Relaxed structures from a DFT study of interstitial H near the interface of Al2O3 on Si(001)

They can include metastable forms and reference structures, such as a clean host or a free molecule. Learned potentials proposed many of the starting structures, and made any amorphous part.

A periodic cell (Al54H5O93Si104, net moment 1 μB), relaxed in r2SCAN:
256
Lattice="10.8885 0 0 0 10.8885 0 0.0498 0.3116 31.9149" pbc="T T T"
O 9.677 1.653 0
O 1.437 4.267 0.114
O 3.956 7.062 0.165
Si 8.333 2.557 0.548
Si 5.065 5.914 0.547
Si 6.004 10.385 0.489
Si 10.688 0.426 0.6
Si 0.209 5.289 0.566
Si 2.556 3.189 0.684
Si 7.737 8.724 0.657
Si 2.941 8.177 0.82
Si 6.84 1.308 1.845
Si 1.423 1.521 1.909
Si 9.527 4.138 1.883
Si 1.339 6.885 1.93
Si 6.779 6.954 1.854
Si 9.508 9.68 1.856
Si 4.091 4.316 2.003
Si 4.287 9.647 1.988
Si 2.822 0.137 3.212
Si 5.499 2.811 3.16
Si 8.179 5.569 3.173
Si 10.891 8.306 3.207
Si 8.206 0.109 3.33
Si 0.005 2.826 3.298
Si 2.701 5.601 3.371
Si 5.522 8.257 3.378
Si 4.134 1.508 4.595
Si 6.841 4.19 4.551
Si 9.531 6.936 4.575
Si 1.409 9.661 4.554
Si 9.562 1.476 4.667
Si 1.363 4.191 4.667
Si 4.1 6.939 4.689
Si 6.878 9.622 4.701
Si 0.059 0.109 5.969
Si 5.478 0.136 5.985
Si 2.757 2.835 5.987
Si 8.189 2.866 5.976
Si 5.484 5.538 5.963
Si 10.894 5.589 5.977
Si 2.736 8.322 5.988
Si 8.225 8.263 6.028
Si 1.402 1.466 7.346
Si 6.844 1.494 7.345
Si 4.122 4.2 7.327
Si 9.55 4.219 7.343
Si 1.389 6.942 7.338
Si 6.836 6.896 7.347
Si 9.6 9.645 7.342
Si 4.109 9.661 7.346
Si 2.748 0.115 8.723
Si 8.226 0.124 8.694
Si 0.025 2.84 8.696
Si 5.473 2.86 8.701
Si 2.768 5.571 8.686
Si 8.2 5.566 8.724
Si 0.048 8.303 8.717
Si 5.475 8.284 8.697
Si 4.12 1.487 10.038
Si 1.399 4.208 10.032
Si 6.863 9.644 10.041
Si 9.564 1.481 10.088
Si 6.843 4.199 10.07
Si 4.129 6.915 10.07
Si 9.563 6.956 10.053
Si 1.392 9.646 10.099
Si 5.517 0.154 11.376
Si 2.743 2.829 11.395
Si 0.04 5.59 11.379
Si 2.759 8.27 11.435
Si 8.208 8.298 11.447
Si 0.023 0.116 11.48
Si 8.171 2.832 11.452
Si 5.528 5.586 11.451
Si 4.163 4.149 12.704
Si 9.536 4.266 12.711
Si 4.179 9.666 12.683
Si 1.4 1.496 12.807
Si 6.824 1.46 12.846
Si 1.377 6.909 12.787
Si 6.899 6.941 12.856
Si 9.515 9.663 12.856
Si 2.818 5.496 14.023
Si 10.835 2.915 14.067
Si 5.527 8.405 14.119
Si 2.852 10.976 14.076
Si 5.445 2.839 14.193
Si 8.267 5.546 14.238
Si 10.876 8.258 14.174
Si 8.141 11.012 14.293
Si 4.154 6.946 15.263
Si 1.439 4.161 15.364
Si 1.43 9.661 15.373
Si 9.489 1.632 15.527
Si 4.088 1.454 15.581
Si 6.832 4.17 15.553
Si 9.591 6.926 15.675
Si 6.753 9.671 15.735
Si 0.442 0.577 16.439
Si 2.142 2.264 16.604
Si 2.678 8.126 16.624
Si 0.516 5.793 16.747
Si 5.684 5.88 16.663
Si 7.971 8.083 17.038
Si 5.576 0.425 17.14
Si 7.958 2.701 17.075
O 1.569 7.006 17.134
O 6.852 6.886 17.278
O 6.953 1.371 17.531
H 4.893 5.333 17.779
O 3.61 8.701 17.792
H 0.097 0.276 17.854
O 0.425 5.024 18.175
O 2.191 2.352 18.256
O 8.537 8.743 18.383
O 8.331 3.334 18.484
O 5.164 0.378 18.764
Al 1.608 0.858 19.311
Al 0.997 3.643 19.28
O 1.515 10.034 19.253
Al 7.014 0.864 19.458
Al 3.758 8.248 19.459
O 8.775 0.594 19.615
O 2.439 4.673 19.641
O 5.459 7.608 19.586
O 0.32 2.044 19.679
O 5.352 4.729 19.815
Al 1.148 6.064 19.764
O 7.927 5.587 19.87
Al 8.655 9.599 19.943
O 2.258 7.477 19.986
Al 6.262 6.135 20.055
O 10.699 7.238 20.078
Al 7.695 3.756 20.181
O 6.596 2.312 20.31
O 6.915 10.118 20.294
Al 0.873 8.799 20.354
Al 4.4 0.199 20.465
O 0.142 4.735 20.517
O 2.856 1.043 20.557
Al 3.869 4.435 20.6
Al 9.832 1.561 20.655
Al 9.169 6.567 20.726
O 4.287 9.382 20.71
O 10.192 9.649 20.791
Al 6.036 8.683 20.985
O 8.125 8.076 21.086
O 9.1 3.096 21.195
O 4.121 3.023 21.625
O 6.126 6.64 21.785
O 5.279 0.722 21.904
O 6.949 4.061 22.043
O 3.435 5.518 22.02
O 10.638 0.923 22.06
Al 2.713 1.996 22.053
Al 5.853 2.508 22.074
O 1.393 9.232 22.109
O 1.494 3.283 22.228
Al 10.538 4.376 22.171
O 9.116 5.641 22.262
Al 10.63 10.025 22.521
O 6.24 9.138 22.737
Al 4.687 6.47 22.771
O 7.394 1.675 22.905
Al 8.226 8.427 22.89
Al 6.701 10.935 22.899
Al 8.355 3.123 22.99
Al 2.205 4.693 23.009
O 0.752 5.647 23.036
Al 7.252 5.564 23.112
O 10.018 8.302 23.172
O 8.386 10.214 23.191
O 4.007 7.957 23.267
O 2.104 1.028 23.366
Al 2.462 8.781 23.396
O 10.102 3.134 23.497
Al 0.342 1.697 23.653
O 5.307 2.739 23.938
O 5.51 5.549 23.984
Al 0.042 7.004 23.953
O 7.667 7.141 23.968
O 7.963 4.338 24.32
Al 5.008 9.205 24.258
O 10.699 10.84 24.253
O 2.982 4.088 24.442
O 5.81 10.841 24.503
O 1.501 7.86 24.57
O 3.28 9.87 24.568
Al 4.754 4.195 24.716
Al 9.08 10.517 24.82
Al 2.235 0.448 25.103
Al 5.136 1.438 25.082
O 10.275 6.14 25.334
O 1.048 1.998 25.418
Al 8.872 5.08 25.595
O 5.694 8.295 25.637
O 3.505 1.588 25.686
Al 7.388 7.693 25.661
O 8.518 9.078 25.657
Al 2.35 3.111 25.934
O 8.54 0.666 26.138
Al 1.952 8.397 26.238
O 1.467 10.171 26.352
O 5.916 2.086 26.528
O 4.511 4.378 26.479
O 7.751 6.125 26.466
O 1.857 4.874 26.597
O 9.864 4.248 26.814
O 3.455 7.449 26.755
Al 0.278 5.716 26.913
Al 3.403 5.711 27.067
Al 7.364 1.407 27.175
O 0.751 7.48 27.16
Al 8.243 9.776 27.34
Al 5.183 8.132 27.419
O 7.258 8.314 27.646
Al 4.742 2.87 27.695
Al 0.435 10.924 27.655
O 2.828 2.886 27.8
O 9.956 9.76 27.871
Al 9.644 3.023 28.011
O 7.938 2.689 28.186
Al 7.637 6.635 28.198
O 7.086 10.903 28.191
O 10.559 1.555 28.297
O 5.669 6.583 28.278
O 4.699 9.436 28.4
Al 10.68 8.202 28.484
O 9.431 6.99 28.642
O 4.57 1.379 28.742
O 0.497 5.236 28.682
Al 1.92 4.198 28.81
O 3.31 5.333 28.845
O 1.795 11.067 28.755
O 5.604 3.83 28.962
Al 5.496 10.772 29.107
Al 2.847 1.504 29.255
O 7.974 5.258 29.306
Al 4.99 5.437 29.416
Al 7.279 3.674 29.543
Al 9.824 5.45 29.643
O 9.869 3.537 29.711
O 0.789 8.769 29.701
O 1.616 2.794 29.896
Al 10.875 2.095 30.091
Al 1.614 10.14 30.301
H 3.007 0.697 30.694
O 5.796 10.861 30.83
O 0.364 0.478 30.951
O 5.503 5.589 31.045
O 7.49 3.191 31.179
O 10.307 6.055 31.203
H 8.192 8.642 31.19
H 3.444 2.962 31.503
O 2.309 9.506 31.738

A periodic cell (Al54H5O93Si104, net moment 1 μB), relaxed in r2SCAN:
256
Lattice="10.8885 0 0 0 10.8885 0 0.0498 0.3116 31.9149" pbc="T T T"
O 1.404 4.203 0.057
O 4.025 7.137 0.164
Si 6.251 10.491 0.233
Si 8.356 2.571 0.548
Si 0.183 5.251 0.539
Si 5.081 5.937 0.546
Si 7.806 8.712 0.606
Si 10.688 0.445 0.685
Si 2.535 3.173 0.719
Si 2.942 8.216 0.759
H 4.892 10.033 0.845
Si 6.855 1.311 1.829
Si 1.31 6.912 1.818
Si 6.782 6.989 1.845
Si 9.517 4.148 1.897
Si 9.497 9.692 1.893
Si 1.394 1.555 1.991
Si 4.082 4.339 1.983
Si 3.978 9.481 2.353
Si 5.479 2.813 3.138
Si 8.165 5.588 3.176
Si 0.011 8.304 3.198
Si 8.186 0.126 3.346
Si 10.855 2.855 3.348
Si 2.683 5.65 3.319
Si 2.717 0.188 3.374
Si 5.549 8.243 3.436
Si 6.815 4.194 4.548
Si 4.129 1.551 4.636
Si 9.522 6.952 4.58
Si 1.339 9.661 4.629
Si 9.525 1.49 4.704
Si 1.356 4.244 4.66
Si 4.081 6.937 4.699
Si 6.868 9.656 4.735
Si 10.878 0.113 6.02
Si 5.458 0.156 6.014
Si 2.735 2.875 5.997
Si 8.155 2.883 5.99
Si 5.451 5.519 5.972
Si 10.881 5.61 5.988
Si 2.724 8.33 5.999
Si 8.212 8.275 6.038
Si 1.374 1.484 7.349
Si 9.529 4.236 7.35
Si 6.809 6.902 7.344
Si 6.819 1.516 7.377
Si 4.097 4.21 7.364
Si 1.373 6.96 7.36
Si 4.084 9.674 7.364
Si 9.55 9.654 7.393
Si 2.725 0.131 8.726
Si 8.19 0.137 8.726
Si 5.446 2.87 8.728
Si 10.89 2.853 8.7
Si 2.745 5.585 8.706
Si 8.179 5.579 8.725
Si 0.028 8.315 8.735
Si 5.455 8.292 8.7
Si 1.371 4.22 10.047
Si 4.091 1.495 10.058
Si 9.543 1.497 10.105
Si 6.823 4.218 10.085
Si 4.108 6.932 10.085
Si 9.538 6.968 10.067
Si 1.37 9.666 10.112
Si 6.828 9.653 10.063
Si 5.487 0.163 11.389
Si 2.716 2.838 11.4
Si 10.904 5.603 11.388
Si 2.736 8.285 11.439
Si 10.892 0.13 11.491
Si 8.152 2.847 11.458
Si 5.512 5.603 11.456
Si 8.185 8.31 11.454
Si 4.138 4.165 12.704
Si 9.514 4.28 12.727
Si 4.154 9.674 12.697
Si 1.38 1.508 12.825
Si 1.355 6.923 12.798
Si 6.807 1.469 12.852
Si 6.88 6.956 12.871
Si 9.497 9.67 12.868
Si 2.801 5.51 14.018
Si 10.822 2.933 14.071
Si 5.507 8.413 14.12
Si 2.827 10.979 14.082
Si 5.425 2.851 14.177
Si 8.249 5.563 14.245
Si 10.854 8.266 14.186
Si 8.13 11.024 14.293
Si 4.126 6.963 15.271
Si 1.424 4.183 15.375
Si 1.409 9.666 15.393
Si 9.48 1.65 15.534
Si 6.8 4.187 15.547
Si 4.083 1.459 15.571
Si 9.577 6.93 15.705
Si 6.748 9.669 15.735
Si 0.437 0.6 16.439
Si 2.144 2.276 16.579
Si 2.655 8.131 16.631
Si 5.661 5.895 16.657
Si 0.504 5.797 16.77
Si 7.939 2.728 17.046
Si 7.953 8.087 17.047
Si 5.581 0.423 17.106
O 1.558 7.008 17.19
O 6.831 6.887 17.312
O 6.955 1.38 17.518
H 4.856 5.358 17.77
O 3.599 8.717 17.793
H 0.124 0.321 17.869
O 2.205 2.355 18.241
O 0.423 5.023 18.212
O 8.505 8.748 18.41
O 8.279 3.359 18.47
O 5.189 0.367 18.744
Al 1.626 0.855 19.289
Al 1.085 3.628 19.251
O 1.528 10.029 19.27
Al 7.028 0.893 19.413
Al 3.753 8.278 19.454
O 8.791 0.62 19.602
O 2.531 4.683 19.563
O 5.458 7.641 19.584
O 0.357 2.057 19.689
Al 1.188 6.056 19.734
O 5.461 4.713 19.816
O 7.949 5.636 19.85
Al 8.661 9.649 19.938
Al 6.288 6.183 20.006
O 2.274 7.478 20
Al 7.631 3.797 20.14
O 10.715 7.214 20.078
O 6.591 2.305 20.313
Al 0.883 8.785 20.346
O 6.918 10.178 20.332
Al 4.448 0.201 20.429
O 2.907 1.05 20.509
Al 3.935 4.443 20.549
Al 9.838 1.615 20.628
O 0.326 4.687 20.584
Al 9.144 6.656 20.692
O 4.299 9.395 20.721
O 10.2 9.641 20.795
Al 6.047 8.71 20.985
O 9.083 3.154 21.15
O 8.108 8.129 21.087
O 4.159 3.05 21.599
O 6.13 6.652 21.766
O 5.236 0.742 21.931
O 10.62 0.945 22.049
O 6.948 4.078 22.046
O 3.436 5.509 21.983
Al 2.855 1.915 22.053
Al 5.869 2.514 22.055
Al 10.45 4.463 22.136
O 1.41 9.211 22.099
O 9.104 5.715 22.224
O 1.562 3.119 22.373
Al 10.68 10.041 22.509
Al 4.678 6.48 22.736
O 6.253 9.151 22.75
O 7.383 1.686 22.893
Al 8.243 8.471 22.887
Al 6.697 10.945 22.906
Al 8.348 3.131 22.965
Al 2.2 4.659 22.957
O 0.744 5.617 23.049
Al 7.253 5.596 23.088
O 10.027 8.31 23.173
O 8.399 10.244 23.235
O 2.211 0.9 23.317
O 4.012 7.974 23.263
O 10.096 3.197 23.427
Al 2.454 8.775 23.404
Al 0.467 1.845 23.481
O 5.294 2.746 23.94
Al 0.044 7 23.942
O 5.518 5.587 23.97
O 7.691 7.175 23.957
O 10.837 10.788 24.235
O 7.974 4.364 24.298
Al 5.007 9.191 24.28
O 3.016 4.154 24.416
O 5.759 10.842 24.499
O 1.494 7.842 24.572
Al 4.778 4.223 24.692
O 3.22 9.763 24.725
Al 9.187 10.57 24.815
Al 2.133 0.444 25.067
Al 5.072 1.436 25.06
O 1.053 2.078 25.268
O 10.277 6.171 25.355
Al 8.9 5.068 25.581
Al 7.428 7.706 25.637
O 3.45 1.578 25.683
O 5.736 8.296 25.651
O 8.526 9.157 25.708
Al 2.334 3.169 25.831
O 8.705 0.889 25.99
Al 2.025 8.448 26.191
O 7.751 6.114 26.425
O 1.46 10.224 26.446
O 5.896 2.057 26.512
O 4.519 4.361 26.472
O 1.868 4.92 26.544
O 9.894 4.231 26.808
O 3.492 7.444 26.759
Al 0.302 5.747 26.912
Al 7.431 1.425 27.008
Al 3.411 5.708 27.057
O 0.827 7.525 27.185
Al 5.198 8.095 27.41
Al 8.26 9.677 27.407
Al 4.757 2.88 27.648
O 2.753 2.9 27.712
O 7.278 8.256 27.704
Al 0.439 10.846 27.755
Al 9.692 2.946 27.954
O 9.96 9.709 27.972
O 7.098 10.898 27.978
O 7.977 2.629 28.144
O 5.668 6.525 28.247
Al 7.633 6.557 28.16
O 10.647 1.502 28.331
O 4.736 9.429 28.369
O 9.46 6.877 28.531
Al 10.681 8.111 28.503
O 4.454 1.351 28.711
O 0.537 5.229 28.682
O 3.335 5.277 28.837
Al 2.726 1.542 28.916
Al 1.926 4.192 28.851
O 1.831 10.933 28.946
O 5.618 3.769 28.953
Al 5.55 10.8 28.958
O 7.972 5.198 29.274
Al 5.018 5.392 29.413
Al 7.308 3.601 29.508
Al 9.824 5.382 29.604
O 9.916 3.494 29.651
O 1.67 2.69 29.873
O 0.603 8.586 29.899
Al 10.873 2.074 30.168
Al 1.43 9.952 30.399
O 6.13 11.071 30.575
O 0.408 0.438 31.038
O 5.497 5.594 31.038
O 7.54 3.173 31.149
O 10.267 5.979 31.167
H 8.35 8.553 31.19
H 3.392 2.841 31.558
O 2.626 9.636 31.56
O 9.782 1.987 31.881

A periodic cell (Al54H5O93Si104, charge -1), relaxed in r2SCAN:
256
Lattice="10.8885 0 0 0 10.8885 0 0.0498 0.3116 31.9149" pbc="T T T"
O 3.964 7.137 0.116
Si 8.306 2.576 0.549
Si 5.024 5.95 0.522
Si 5.968 10.415 0.508
Si 10.649 0.475 0.675
Si 2.071 3.826 0.709
Si 2.971 8.289 0.729
Si 7.703 8.769 0.686
Si 0.151 5.292 0.751
Si 6.786 1.363 1.847
Si 1.406 1.716 1.794
Si 9.403 4.191 1.949
Si 1.307 7.033 1.877
Si 6.709 7.003 1.868
Si 9.448 9.747 1.911
Si 3.978 4.388 1.959
Si 4.24 9.723 2.008
Si 5.41 2.883 3.127
Si 2.757 0.271 3.152
Si 8.081 5.635 3.215
Si 10.858 8.391 3.222
Si 10.845 2.89 3.292
Si 2.665 5.735 3.35
Si 8.146 0.187 3.357
Si 5.471 8.325 3.392
Si 1.367 9.777 4.539
Si 4.078 1.579 4.586
Si 1.318 4.293 4.633
Si 6.741 4.252 4.562
Si 9.488 7 4.576
Si 9.518 1.551 4.68
Si 4.05 7.026 4.713
Si 6.824 9.691 4.717
Si 0.014 0.183 5.977
Si 5.423 0.207 5.985
Si 2.705 2.921 5.963
Si 8.128 2.937 5.97
Si 5.417 5.607 5.981
Si 10.849 5.654 5.974
Si 8.184 8.326 6.028
Si 2.684 8.42 5.982
Si 1.358 1.549 7.343
Si 6.795 1.56 7.35
Si 4.062 4.264 7.339
Si 9.5 4.285 7.34
Si 1.342 7.018 7.332
Si 9.556 9.709 7.346
Si 6.793 6.961 7.352
Si 4.061 9.735 7.355
Si 2.704 0.188 8.719
Si 8.182 0.184 8.691
Si 5.426 2.922 8.7
Si 10.866 2.906 8.693
Si 2.716 5.639 8.685
Si 8.159 5.626 8.723
Si 5.431 8.347 8.695
Si 10.893 8.363 8.716
Si 4.079 1.546 10.045
Si 1.353 4.27 10.038
Si 6.823 9.7 10.046
Si 9.524 1.537 10.091
Si 6.804 4.258 10.072
Si 4.089 6.973 10.072
Si 9.524 7.013 10.058
Si 1.352 9.708 10.097
Si 5.479 0.208 11.373
Si 2.704 2.884 11.391
Si 8.132 2.883 11.446
Si 5.494 5.639 11.446
Si 10.887 5.646 11.382
Si 2.72 8.325 11.427
Si 8.171 8.348 11.445
Si 10.876 0.168 11.478
Si 4.132 4.197 12.702
Si 9.499 4.312 12.716
Si 4.147 9.711 12.682
Si 1.37 1.543 12.811
Si 6.794 1.504 12.848
Si 1.347 6.958 12.789
Si 6.868 6.986 12.861
Si 9.488 9.702 12.859
Si 2.791 5.54 14.008
Si 10.809 2.959 14.059
Si 5.496 8.443 14.108
Si 2.822 11.016 14.073
Si 5.417 2.879 14.186
Si 8.234 5.584 14.24
Si 10.85 8.299 14.178
Si 8.115 0.161 14.283
Si 4.124 6.984 15.261
Si 1.419 4.201 15.358
Si 1.413 9.692 15.385
Si 9.472 1.666 15.521
Si 4.075 1.483 15.583
Si 6.802 4.199 15.565
Si 9.574 6.951 15.683
Si 6.737 9.692 15.729
Si 0.429 0.619 16.428
Si 2.131 2.298 16.584
Si 2.659 8.152 16.626
Si 0.504 5.817 16.746
Si 5.655 5.913 16.655
Si 7.954 8.1 17.025
Si 5.572 0.435 17.124
Si 7.946 2.719 17.063
O 1.55 7.035 17.157
O 6.83 6.907 17.287
O 6.951 1.38 17.529
H 4.851 5.387 17.775
O 3.605 8.709 17.799
H 0.106 0.334 17.853
O 2.172 2.367 18.245
O 0.44 5.033 18.177
O 8.52 8.748 18.381
O 8.333 3.323 18.485
O 5.184 0.363 18.762
Al 1.614 0.855 19.29
Al 1.008 3.633 19.272
O 1.508 10.031 19.259
Al 7.025 0.849 19.438
Al 3.764 8.239 19.455
O 8.786 0.575 19.608
O 2.454 4.659 19.643
O 5.459 7.588 19.6
O 0.336 2.035 19.705
Al 1.158 6.055 19.739
O 5.38 4.7 19.816
O 7.943 5.567 19.872
Al 8.662 9.583 19.942
Al 6.279 6.117 20.046
O 2.267 7.466 19.988
O 10.708 7.227 20.068
Al 7.703 3.736 20.175
O 6.61 2.286 20.315
Al 0.88 8.783 20.346
O 6.928 10.112 20.318
O 2.878 1.041 20.53
O 0.153 4.733 20.515
Al 4.418 11.077 20.456
Al 3.89 4.412 20.592
Al 9.839 1.537 20.655
Al 9.19 6.54 20.721
O 4.294 9.371 20.71
O 10.196 9.623 20.798
Al 6.042 8.67 20.981
O 8.138 8.051 21.084
O 9.117 3.079 21.192
O 4.143 3.007 21.637
O 6.152 6.603 21.784
O 5.284 0.699 21.915
Al 2.725 1.977 22.037
O 3.451 5.5 22.008
O 10.612 0.886 22.075
Al 5.876 2.475 22.075
O 6.971 4.027 22.053
O 1.403 9.198 22.109
O 1.501 3.26 22.204
Al 10.556 4.35 22.164
O 9.133 5.62 22.263
Al 10.64 9.985 22.524
O 6.247 9.103 22.735
Al 4.712 6.434 22.763
O 7.431 1.629 22.889
Al 8.243 8.383 22.886
Al 6.718 10.898 22.89
Al 8.375 3.091 22.985
Al 2.225 4.663 22.991
Al 7.278 5.532 23.114
O 0.768 5.611 23.056
O 10.035 8.261 23.178
O 8.396 10.165 23.213
O 2.099 0.985 23.328
O 4.023 7.913 23.275
Al 2.475 8.736 23.389
O 10.121 3.106 23.492
Al 0.348 1.663 23.639
O 5.384 2.694 23.955
O 5.535 5.512 23.975
Al 0.053 6.965 23.975
O 7.685 7.109 23.975
O 8 4.307 24.327
Al 5.029 9.162 24.261
O 10.725 10.789 24.269
O 3.036 3.995 24.372
O 5.839 10.795 24.506
O 1.508 7.84 24.581
O 3.286 9.824 24.565
Al 4.787 4.148 24.696
Al 9.103 10.457 24.831
Al 2.241 0.412 25.064
Al 5.155 1.388 25.081
O 1.054 1.96 25.387
O 10.286 6.135 25.375
O 3.515 1.525 25.618
Al 8.907 5.046 25.611
O 5.728 8.256 25.643
Al 7.421 7.647 25.674
O 8.569 9.019 25.682
Al 2.337 3.109 25.884
O 8.553 0.584 26.179
Al 1.999 8.348 26.239
O 1.855 4.894 26.386
O 1.525 10.147 26.398
O 4.537 4.339 26.451
O 7.758 6.066 26.471
O 5.899 1.997 26.575
O 3.488 7.381 26.741
O 9.914 4.21 26.831
Al 0.344 5.648 26.939
Al 3.352 5.621 27.018
Al 7.371 1.35 27.198
O 0.813 7.45 27.209
Al 5.191 8.056 27.412
Al 8.264 9.734 27.356
O 2.847 2.82 27.658
Al 4.727 2.855 27.679
O 7.308 8.264 27.66
Al 0.458 10.835 27.671
O 9.992 9.684 27.91
Al 9.711 2.952 27.992
O 7.991 2.639 28.171
Al 7.65 6.568 28.206
O 7.088 10.859 28.232
O 10.603 1.459 28.29
O 5.727 6.543 28.302
O 4.709 9.388 28.361
Al 10.668 8.099 28.497
O 9.458 6.872 28.613
O 0.596 5.196 28.726
O 4.47 1.313 28.795
O 3.355 5.295 28.765
Al 2.724 1.538 28.884
O 1.801 10.919 28.904
O 5.612 3.777 28.956
Al 5.469 10.717 29.114
O 8.012 5.188 29.315
Al 4.999 5.403 29.419
Al 7.29 3.622 29.515
Al 1.978 4.388 29.491
Al 9.87 5.366 29.647
O 9.946 3.461 29.684
O 1.654 2.582 29.872
O 0.583 8.556 29.902
Al 10.875 1.996 30.108
Al 1.377 9.954 30.361
O 5.716 10.855 30.842
O 0.305 0.398 31.018
O 5.531 5.625 31.037
O 7.493 3.151 31.145
O 2.547 4.578 31.121
O 10.446 5.853 31.208
H 8.177 8.691 31.221
H 4.608 2.099 31.317
O 2.568 9.672 31.53
H 4.224 2.567 31.753
O 9.704 1.98 31.908
